Computed values

We ran r2SCAN on KCu$_{2}$SbSe$_{4}$ [#121] and found that its elastic stiffness c11 is 64.29 GPa, its elastic stiffness c12 is 49.46 GPa, its elastic stiffness c13 is 36.95 GPa, its elastic stiffness c33 is 35.02 GPa and its elastic stiffness c44 is -0.40 GPa.

We ran OFR2 on the cadmium tin oxide CdSnO$_{2}$ [#122] (lattice fixed to that of CdZnO$_{2}$) and found that its electronic DOS in a window of about ±0.2 eV centered on the Fermi energy is 0.254 states/eV per atom.

We ran r2SCAN on NaHgSbS$_{4}$ [#82] and found that its effective mass of electrons is 0.43 mₑ.

We ran SCAN on the tungsten boride WB$_{4}$ [#194] and found that its electronic DOS in a window of about ±0.2 eV centered on the Fermi energy is 0.100 states/eV per atom.

When wurtzite MgSe (ε$_{biax}$ = -1% in the (0001) plane) is calculated with PBEsol+D3(BJ), the low-frequency dielectric constant is 7.0.

We ran HISS on Ga5SbAs4 [I-4m2] and found that its calculated E$_{g}$ (direct) is 1.410 eV and its harmonic average of the effective mass of holes over crystal directions is 0.156 mₑ.

We ran PET-OMAD-S (machine-learned potential) on pyrite-type PtBi$_{2}$ [#205] and found that its shear modulus (VRH average) is 27.36 GPa, its Young's modulus E in the Hill approximation is 74.36 GPa, its elastic stiffness c11 is 125.4 GPa, its elastic stiffness c12 is 69.11 GPa, its elastic stiffness c44 is 26.84 GPa and its Voigt-Reuss-Hill Poisson ratio ν$_{VRH}$ is 0.359.

We ran r2SCAN on La3TaO7 [C2221] and found that its ΔH$_{f}$ is -3.64 eV atom⁻¹.